Computed values

We ran HSE06 + transition-state theory with r²SCAN prefactors on interstitial H in amorphous In-Si oxide (In:Si = 5:1) (mean over sites) (remark: a learned potential made the glass; not checked against measurements) and found that its log10 of the proton hop rate (s⁻¹) to another O, lowest-barrier hop, charge state +1, 100 °C is 4.7, its log10 of the proton hop rate (s⁻¹) to another O, lowest-barrier hop, charge state +1, 250 °C is 7.1 and its log10 of the proton hop rate (s⁻¹) to another O, lowest-barrier hop, charge state +1, 400 °C is 8.5. We ran HSE06 (relaxed in HSE06) + transition-state theory with r²SCAN prefactors on O at an interstitial site in amorphous In-Ga-Zn oxide (In:Ga:Zn = 1:4:1 at. ratio) (mean across sites) (remark: a learned potential made the glass; not checked against measurements; it may sooner change its charge at some sites; a lower hop is often missed; leaves out hops that are too fast for the theory, which lowers the mean) and found that its log10 of the excess O²⁻ hopping rate in s⁻¹ over the lowest barrier, charge state -2, at 100 °C is 0.5, its log10 of the excess O²⁻ hopping rate in s⁻¹ over the lowest barrier, charge state -2, at 250 °C is 4.1 and its log10 of the excess O²⁻ hopping rate in s⁻¹ over the lowest barrier, charge state -2, at 400 °C is 6.0. When V_O in a-In-Sn-O (In:Sn = 9:1) (mean across sites) is calculated with DD-PBE0 + transition-state theory with r²SCAN prefactors (remark: a learned potential made the glass; not checked against measurements; leaves out hops that are too fast for the theory, which lowers the mean), the log10 vacancy hopping rate [s⁻¹], lowest-E_a jump, charge +2, 100 °C is 4.9, the log10 vacancy hopping rate [s⁻¹], lowest-E_a jump, charge +2, 250 °C is 7.3 and the log10 vacancy hopping rate [s⁻¹], lowest-E_a jump, charge +2, 400 °C is 8.6. We ran r²SCAN + transition-state theory on substitutional Cl at the O site in a-InGaZnO with In:Ga:Zn = 1:2:1 (mean across sites) (remark: a learned potential made the glass; not checked against measurements; a lower hop is often missed; one hop doesn't show how mobile it is) and found that its log10 of the lowest-barrier Cl jump rate, s⁻¹, charge state +1, T = 100 °C is -15.8, its log10 of the lowest-barrier Cl jump rate, s⁻¹, charge state +1, T = 250 °C is -7.6 and its log10 of the lowest-barrier Cl jump rate, s⁻¹, charge state +1, T = 400 °C is -3.1. We ran HSE06 + transition-state theory with r²SCAN prefactors on interstitial O in amorphous Ga-Zn-O with an Ga/Zn atomic ratio of 1/2 (mean across sites) (remark: a learned potential made the glass; not checked against measurements; it may sooner change its charge at most sites; a lower hop is often missed) and found that its log10 of the lowest-barrier rate, s⁻¹, for relocating the O-O bond onto another O pair, charge state 0, T = 100 °C is -7.2, its log10 of the lowest-barrier rate, s⁻¹, for relocating the O-O bond onto another O pair, charge state 0, T = 250 °C is -1.4 and its log10 of the lowest-barrier rate, s⁻¹, for relocating the O-O bond onto another O pair, charge state 0, T = 400 °C is 1.8. When H at an interstitial site in amorphous Ga-Sn-Zn oxide (Ga:Sn:Zn = 1:2:4 at. ratio) (mean across sites) is calculated with HISS + transition-state theory with r²SCAN prefactors (remark: a learned potential made the glass; not checked against measurements), the log10 of the proton hop rate (s⁻¹) to another O, lowest-barrier hop, charge state +1, 100 °C is 3.2, the log10 of the proton hop rate (s⁻¹) to another O, lowest-barrier hop, charge state +1, 250 °C is 6.0 and the log10 of the proton hop rate (s⁻¹) to another O, lowest-barrier hop, charge state +1, 400 °C is 7.6. When interstitial H in amorphous Sn-Zn-O with an Sn/Zn atomic ratio of 1/2 (mean across sites) is calculated with r²SCAN + transition-state theory (remark: a learned potential made the glass; not checked against measurements; in r2SCAN it would probably ionise first at some sites), the log10 hopping rate [s⁻¹], easiest (lowest-E_a) H hop among metals, charge -1, 100 °C is 0.6, the log10 hopping rate [s⁻¹], easiest (lowest-E_a) H hop among metals, charge -1, 250 °C is 4.2 and the log10 hopping rate [s⁻¹], easiest (lowest-E_a) H hop among metals, charge -1, 400 °C is 6.2. We ran HSE06 + transition-state theory with r²SCAN prefactors on fluorine incorporated in place of oxygen in an amorphous In-Zn-O network (In-to-Zn ratio of 1 to 1) (mean across sites) (remark: a learned potential made the glass; not checked against measurements; a lower hop is often missed; one hop doesn't show how mobile it is) and found that its log10 of the lowest-barrier F jump rate, s⁻¹, charge state +1, T = 100 °C is -10.8, its log10 of the lowest-barrier F jump rate, s⁻¹, charge state +1, T = 250 °C is -3.9 and its log10 of the lowest-barrier F jump rate, s⁻¹, charge state +1, T = 400 °C is -0.1.